DFT results

Task: estimate the HSE06 result for the Hf_Al–Hf_Al center in alpha-Al2O3 (charge 0, spin 1, about Ci symmetry, nucleus: O with 2 Al at 1.77 to 1.86 Å and 2 Hf at 2.07 to 2.11 Å, 2.07 Å from the atom with the most spin, mean of 2 alike) (remark: the ground state is unsure).
Answer: ¹⁷O A-tensor eigenvalue of smallest magnitude -0.84 MHz, ¹⁷O principal hyperfine coupling constant (middle by magnitude) 1.12 MHz, largest-magnitude principal value of the ¹⁷O hyperfine tensor 6.84 MHz and core-polarization contribution to the ¹⁷O isotropic hyperfine coupling constant 1.49 MHz

Q: What does HSE06 give for the La_Zr–Y_Hf center in ordered Hf0.5Zr0.5O2 [Pc] (polar orthorhombic phase, Hf and Zr in alternate (001) planes, charge -1, spin 1/2, about C1 symmetry, nucleus: O with 1 Zr at 2.10 Å, 2 Hf at 2.12 to 2.28 Å and 1 La at 2.45 Å, 4.7 Å from the atom with the most spin) (remark: this charge is never the stable one)?
A: The ¹⁷O A-tensor eigenvalue of smallest magnitude is -0.54 MHz, the ¹⁷O principal hyperfine coupling constant (middle by magnitude) is -0.55 MHz, the largest-magnitude principal value of the ¹⁷O hyperfine tensor is -8.18 MHz and the core-polarization contribution to the ¹⁷O isotropic hyperfine coupling constant is 2.12 MHz.

Task: estimate the HSE06 result for the In_Hf–N_O center in m-HfO2 (charge +1, spin 1/2, on the O site with 3 Hf at a mean 2.08 Å, about C1 symmetry, nucleus: O with 3 Hf at 2.07 to 2.16 Å, 2.59 Å from the atom with the most spin).
Answer: ¹⁷O A-tensor eigenvalue of smallest magnitude -0.87 MHz, ¹⁷O principal hyperfine coupling constant (middle by magnitude) -1.28 MHz, largest-magnitude principal value of the ¹⁷O hyperfine tensor -17.6 MHz and core-polarization contribution to the ¹⁷O isotropic hyperfine coupling constant 4.44 MHz

Task: estimate the HSE06 result for the Ti_Mg–V_O center in MgO (charge +1, spin 1/2, about C2v symmetry, nucleus: O with 6 Mg at 2.07 to 2.11 Å, 4.67 Å from the atom with the most spin, mean of 2 alike).
Answer: ¹⁷O A-tensor eigenvalue of smallest magnitude 2.27 MHz, ¹⁷O principal hyperfine coupling constant (middle by magnitude) 2.30 MHz, largest-magnitude principal value of the ¹⁷O hyperfine tensor 2.95 MHz and core-polarization contribution to the ¹⁷O isotropic hyperfine coupling constant -0.21 MHz

Task: estimate the HSE06 result for the Cl_O–Ga_Zr center in m-ZrO2 (charge +1, spin 1/2, on the O site with 3 Zr at a mean 2.09 Å, about C1 symmetry, nucleus: O with 2 Zr at 2.05 to 2.11 Å and 1 O at 2.26 Å, with the most spin) (remark: this charge is never the stable one).
Answer: ¹⁷O A-tensor eigenvalue of smallest magnitude 46.8 MHz, ¹⁷O principal hyperfine coupling constant (middle by magnitude) 48.7 MHz, largest-magnitude principal value of the ¹⁷O hyperfine tensor -254 MHz and core-polarization contribution to the ¹⁷O isotropic hyperfine coupling constant 86.9 MHz

Task: estimate the HSE06 result for the Ti_Hf–V_Hf center in zircon-type HfSiO4 (charge -1, spin 1/2, about C1 symmetry, nucleus: O with 1 Si at 1.69 Å and 1 Hf at 2.36 Å, with the most spin) (remark: this charge is never the stable one).
Answer: ¹⁷O A-tensor eigenvalue of smallest magnitude 85.5 MHz, ¹⁷O principal hyperfine coupling constant (middle by magnitude) 88.7 MHz, largest-magnitude principal value of the ¹⁷O hyperfine tensor -302 MHz and core-polarization contribution to the ¹⁷O isotropic hyperfine coupling constant 109 MHz

Q: What does HSE06 give for the Ca_Y–Zr_Y center in cubic Y2O3 (charge -1, spin 1/2, on the Y site with 6 O at a mean 2.28 Å and the Y site with 6 O at a mean 2.28 Å, about C1 symmetry, nucleus: O with 1 Zr at 2.15 Å and 3 Y at 2.24 to 2.34 Å, 2.15 Å from the atom with the most spin)?
A: The ¹⁷O A-tensor eigenvalue of smallest magnitude is -8.15 MHz, the ¹⁷O principal hyperfine coupling constant (middle by magnitude) is -8.26 MHz, the largest-magnitude principal value of the ¹⁷O hyperfine tensor is -23.5 MHz and the core-polarization contribution to the ¹⁷O isotropic hyperfine coupling constant is 3.26 MHz.

Task: estimate the HSE06 result for the point defect Ge_La in A-La2O3 (charge -2, spin 1/2, about C1 symmetry, nucleus: O with 5 La at 2.39 to 2.81 Å, 3.43 Å from the atom with the most spin) (remark: this charge is never the stable one).
Answer: ¹⁷O A-tensor eigenvalue of smallest magnitude -7.14 MHz, ¹⁷O principal hyperfine coupling constant (middle by magnitude) -7.24 MHz, largest-magnitude principal value of the ¹⁷O hyperfine tensor -14.2 MHz and core-polarization contribution to the ¹⁷O isotropic hyperfine coupling constant 1.86 MHz

Q: What does HSE06 give for Y on Zr's site next to interstitial H in ZrSiO4 [I41/amd] (charge -1, spin 1/2, about C1 symmetry, nucleus: O with 1 Si at 1.61 Å and 2 Zr at 2.18 to 2.20 Å, 2.2 Å from the atom with the most spin) (remark: this charge is never the stable one)?
A: The ¹⁷O A-tensor eigenvalue of smallest magnitude is 1.65 MHz, the ¹⁷O principal hyperfine coupling constant (middle by magnitude) is 7.96 MHz, the largest-magnitude principal value of the ¹⁷O hyperfine tensor is 8.39 MHz and the core-polarization contribution to the ¹⁷O isotropic hyperfine coupling constant is 0.86 MHz.

Task: estimate the HSE06 result for the Hf_Si–Cu_i center in alpha-quartz SiO2 (charge +2, spin 1/2, about C1 symmetry, nucleus: O with 2 Si at 1.68 Å and 1 Cu at 1.92 Å, 1.92 Å from the atom with the most spin).
Answer: ¹⁷O A-tensor eigenvalue of smallest magnitude -21.3 MHz, ¹⁷O principal hyperfine coupling constant (middle by magnitude) -21.4 MHz, largest-magnitude principal value of the ¹⁷O hyperfine tensor -49.2 MHz and core-polarization contribution to the ¹⁷O isotropic hyperfine coupling constant 6.36 MHz